DFT results

formula & space group & case & method & remark & calculated energy band gap [eV] & experiment \\
\hline
BiSbSe3 & - & two-dimensional crystal, bilayer, 180° twist, Se above subsurface Se & vdW-DF-C09 & - & 0.48 & - \\
PbSb2Te4 & - & two-dimensional crystal, parallel-stacked bilayer, Te on top of Te & DFT (PBE) & - & 0.62 & - \\
ordered Mo0.5W0.5SSe0.75Te0.25 & Pm & superlattice with a 2 + 2 repeat & r2SCAN+D3(BJ) & - & 0.59 & - \\
Ba6Bi2NP & P-6m2 & superlattice with a 2 + 2 repeat & hybrid DFT (HSE06) & - & 0.84 & - \\
Cd2Zn2SeTe3 & Pmm2 & - & HSE06@PBE & - & 1.34 & - \\
cubic perovskite cesium tin bromide & - & - & PBE+D3(BJ) & - & 0.40 & - \\
ordered Mo0.5W0.5S1.5Se0.5 & P3m1 & superlattice with a 1 + 1 repeat & GW (G0W0 from PBE) & doubtful & 1.16 & - \\
tin diselenide & - & two-dimensional crystal, 2L, θ = 0°, Se aligned over a deeper Se atom & HSE06@PBE & - & 1.35 & - \\
Bi2SeTe2 & - & sheet, two layers, turned 180°, Te over Bi & PBE+D3(BJ) & - & 0.58 & - \\
ordered Ba0.5Sr0.5ZrO3 & Pmma & superlattice with a 2 + 2 repeat & LAK & - & 3.86 & - \\
indium monoselenide & - & two-dimensional crystal & HSEsol & - & 2.39 & - \\
HSi3 & - & two-dimensional crystal, bilayer, parallel stacking, H above a hollow site & PBE0@PBE & - & 2.16 & - \\
tin disulfide & - & two-dimensional crystal, two monolayers stacked with a 180° twist, sulfur above sulfur & DFT (PBEsol) & - & 1.38 & - \\
IPZn2 & - & two-dimensional crystal & WC & - & 1.14 & - \\
Ag4CoCuSn2 & Pm & superlattice with a 2 + 2 repeat & DFT (PBEsol) & - & 0.00 & - \\
rhodium & Fm-3m & - & TPSS & - & 0.00 & band gap = 0 eV (a metal, no gap) \\